DFT results

compound  space group  case  functional  remark  result
orthorhombic ordered Si0.5Ge0.5  Imm2, No. 44  -1% (001) biaxial strain  DFT-LDA  -  volume 21.5 Å^3/atom
trigonal ordered Sn0.2Si0.8C  P3m1, No. 156  +1.5% [11-20] uniaxial strain  GGA-PBEsol  without LO-TO splitting  highest Γ-point phonon frequency 911 cm⁻¹
rhombohedral ordered ZnS0.8Se0.2  R3m, No. 160  -  PET-OMat-S (machine-learned potential)  -  volume 20.9 Å^3/atom
CuAu-ordered GaP0.5As0.5  -  -  GGA-PBEsol  -  modulus of rigidity (Hill average) 45.91 GPa; aggregate Young's modulus Y (VRH) 115.3 GPa; elastic stiffness c11 148.3 GPa; elastic stiffness c12 30.52 GPa; elastic stiffness c13 57.18 GPa; elastic stiffness c33 121.3 GPa
Ba2RuTaO6  P4/mmm  -  GGA-PBE  -  net magnetic moment μ 0.11 μ_B/atom
Nd2Zn3Tl3  Pmmm  -1.6% biaxial strain in the (010) plane  GGA-PBE  -  volume 24.6 Å^3/atom
hexagonal InFeO3  P6_3/mmc, No. 194  -3% (0001) biaxial strain  GGA-PBEsol  -  net magnetic moment μ 0.50 μ_B/atom
orthorhombic TaWN2  Pmm2, No. 25  +0.5% (010) biaxial strain  MACE-MPA-0 (machine-learned potential)  without LO-TO splitting  highest Γ-point phonon frequency 515 cm⁻¹